First-principles data

## 2H-Se2W
rev-vdW-DF2 results
density: 9.18 g/cc
energy above the convex hull of competing phases: -551 meV/atom
observed: density = 9 g/cm³ (hexagonal)

## N3Rb (Cmcm)
r2SCAN+rVV10 results
density: 2.99 g/cc
energy above the convex hull of competing phases: 17 meV/atom
energy of cohesion: 4.03 eV/atom
observed: N3Rb (I4/mcm): density = 2.79 g/cm³

## F2KO2V (P21), non-spin-polarized
r2SCAN+rVV10 results
density: 3.02 g/cc
energy of cohesion: 5.10 eV/atom

## BaPbSn4 (P6/mmm)
DFT (r2SCAN) results
density: 7.30 g/cc
energy above the convex hull of competing phases: 40 meV/atom
energy of cohesion: 3.29 eV/atom
electronic density of states at the Fermi level N(E_F): 0.48 per eV per atom

## AuO2Y (P63/mmc)
DFT (r2SCAN) results
density: 8.00 g/cc
energy above the convex hull of competing phases: 59 meV/atom
energy of cohesion: 5.75 eV/atom

## Na4BaAs2 (R-3m)
r2SCAN+rVV10 results
density: 3.38 g/cc
energy above the convex hull of competing phases: 18 meV/atom
energy of cohesion: 2.60 eV/atom

## GaLiO2 (P-4m2)
r2SCAN+rVV10 results
density: 4.31 g/cc
energy above the convex hull of competing phases: 28 meV/atom
energy of cohesion: 4.81 eV/atom
observed: GaLiO2 (orthorhombic, class 2mm, Pna21): density = 4.19 g/cm³

## Nb4O6Rb (P4/mmm)
DFT (r2SCAN) results
density: 6.38 g/cc
energy above the convex hull of competing phases: -14 meV/atom
energy of cohesion: 6.42 eV/atom
electronic density of states at the Fermi level N(E_F): 0.27 per eV per atom